compound & space group & functional & V/N [Å^3/atom] \\
\hline
AgCuPdF$_6$ & P4$_2$nm & r²SCAN+U & 13.2 \\
EuNi$_2$Cu$_3$ & P6/mmm & r2SCAN & 14.4 \\
Os$_2$NBr$_8$ & C2/m & r²SCAN+rVV10 & 29.4 \\
Ba6Pt2AgAu & R3 & r2SCAN & 42.1 \\
HfNb$_3$C$_4$ & Cmmm & r2SCAN & 11.5 \\
YZrNi$_{10}$ & Pmmm & r2SCAN & 12.9 \\
SrGaF$_5$ & I4/m & r2SCAN & 13.6 \\
CaIr4Sn6 & I-42m & r2SCAN & 21.5 \\
TaNbMo$_2$ & P4/mmm & r2SCAN & 16.6 \\
CaSn4 & Imma & r2SCAN & 27.5 \\
Cs$_2$SnGeBr$_6$ & Fm$\bar{3}$m & r²SCAN+rVV10 & 35.7 \\
GdHBrF & R$\bar{3}$m & r²SCAN+rVV10 & 16.9 \\